First-principles data

acetylacetone (enol) adsorbed on dried amorphous SiO2, with strained, exposed Si and 1.4 free OH per nm², coverage 0.69 per nm², reacted: split into C5H7O2 (on Si) and H (on O), 1 O-H bond opened; rev-vdW-DF2//r2SCAN+rVV10 (remark: the same calculation in r2SCAN+rVV10 missed its lab check; one small patch, and a learned potential made the glass; the surface is metastable, as it has a lower form; other products may be lower); reactive adsorption energy from the gas (negative if exothermic) -2.26 eV
elementary step CH3CH2OH* → CH2CH2OH* + H* on EtCp-covered Ru(0001) (1.9 EtCp nm⁻²), slab cell with a surface area of 1.59 nm²; harmonic transition-state theory on r2SCAN+rVV10//rev-vdW-DF2 (remark: the same calculation in rev-vdW-DF2 missed its lab check on clean surfaces' barriers); lg(k_fwd/s⁻¹) at 200 °C 4.5; lg(k_fwd/s⁻¹) at 300 °C 5.9; lg(k_fwd/s⁻¹) at 400 °C 6.8; log10 of the reverse reaction rate per site in s⁻¹ at unit coverages and 300 °C 2.9
GaAs [F-43m], recoiling As atom, bonded to 4 Ga, 144-atom cell at 0 K, kicked about 3° off [110], 33° from pointing at a bonded neighbour, on a line that passes 0.2 Å from the As atom 4.0 Å ahead, one trajectory after a recoil of 27.1 eV; r2SCAN molecular dynamics; recoil atom kinetic energy after 680.54 fs 0.16 eV; recoil atom kinetic energy after 1018.04 fs 0.02 eV
polar o-Hf0.5Zr0.5O2 with 6.25% of the cations replaced by La and 1.56% of the O sites left vacant as compensation, (001) epitaxial film, +1% biaxial strain, alloy modeled by one Hf15Zr15La2O63 SQS, polarization reversal of 32 formula units along the lowest path found without constraints; r2SCAN+rVV10 (remark: not checked against measurements); polarisation switching barrier 23.9 meV per formula unit